First-principles data

compound & case & theory & remark & lowest-formation-energy charge state with the Fermi level at the valence band edge of 4H-SiC [e] & most stable charge state when E$_{F}$ lies at the CBM of 4H-SiC [e] \\
\hline
P on Si's site with added H near the interface of SiO2 on the polar faces of 4H-SiC & 3.2 Å into the 4H-SiC from interface 1, the Si face, (0001), of 4H-SiC against SiO2 & r²SCAN & one site in one model; shallow levels aren't counted; the passivant doesn't stay bonded at the defect & 2 & 0.00 \\